The V$_\text{Pd}$ defect in Li$_{2}$PdO$_{2}$ (space group #71) was studied in r2SCAN with HSE06 band edges (remark: further charges may be stable), where its unpaired electrons (charge 0) equals 0.00, its unpaired electrons (charge -1) equals 1 and its unpaired electrons (charge -2) equals 0.00.

Within r²SCAN, TaNb$_{4}$C$_{5}$(105) surface (space group #71) (terminated by TaNb$_{4}$C$_{5}$ over TaNb$_{4}$C$_{5}$) is found to have a tensile surface stress averaged over directions of 4.2 N/m.

A (110) slab of grossite (CaAl$_{4}$O$_{7}$) (terminated by O over Al, from the bulk band edges) was studied in HSE06, where its electron affinity equals 1.43 eV.

Within r²SCAN, CuTiF$_{6}$(100) surface (space group #2) (terminated by a half-occupied layer of Cu over F, from the bulk band edges) is found to have an electron affinity of 6.93 eV.

Within r²SCAN, Sc$_{3}$Sb$_{2}$Se(001) surface (space group #71) (terminated by a half-occupied layer of ScSe over Sc) is found to have an outer atoms move out from slab middle (Sc) of -0.39 Å and an outer atoms move out from slab middle (Se) of -0.05 Å.

Within r²SCAN, a small hole polaron in Sr$_{2}$Sc$_{2}$(B$_{2}$O$_{5}$)(BO$_{3}$)$_{2}$ (space group #2) is found to have a trapping energy of 0.91 eV, a level above valence band of 2.22 eV, a distortion energy of 1.31 eV and a hopping barrier of 0.37 eV.

F on S's site in Ba2BiInS5 (space group Cmc21) (site 4a at 0 0.5 0.91) was studied in HSE06, where its transition level above valence band (+1/-1) equals 1.90 eV and its transition level below conduction band (+1/-1) equals 0.37 eV.

Within HSE06, the (010) surface of Ba2SrTi3O9 (space group Cmm2) (ending in half a plane of O over BaTiO, 2 O and SrTiO, from the bulk band edges) is found to have an ionization potential of 6.62 eV.